molybdenum deposition via Mo(C6H6)2(g) + 6 H2(g) → Mo(s) + 6 C2H4(g)
functional: r2SCAN+rVV10//rev-vdW-DF2
remark: this method missed its lab check, putting depositions too far uphill
electronic reaction energy: -0.32 eV
reaction free energy with each gas at 1 bar (200 °C): -0.05 eV
reaction free energy with each gas at 1 bar (300 °C): -0.16 eV
reaction free energy with each gas at 1 bar (400 °C): -0.25 eV

the reaction 4/3 RuOF4(g) + 4/3 SiH4(g) → Ru(s) + 1/3 RuO4(g) + 4/3 SiF4(g) + 8/3 H2(g)
functional: optB88-vdW//rev-vdW-DF2
remark: this method missed its lab check, putting depositions too far uphill
electronic reaction energy: -10.93 eV
reaction free energy with each gas at 1 bar (200 °C): -11.69 eV
reaction free energy with each gas at 1 bar (300 °C): -11.84 eV
reaction free energy with each gas at 1 bar (400 °C): -11.99 eV

reaction Rh(acac)3(g) + 3/2 CH3OH(g) → Rh(s) + 3 Hacac(g) + 3/2 HCHO(g), Hacac: acetylacetone (enol), acac: acetylacetonate
functional: optB88-vdW//rev-vdW-DF2
remark: this method missed its lab check, putting depositions too far uphill
electronic reaction energy: 1.21 eV
reaction free energy with each gas at 1 bar (200 °C): -0.79 eV
reaction free energy with each gas at 1 bar (300 °C): -1.15 eV
reaction free energy with each gas at 1 bar (400 °C): -1.50 eV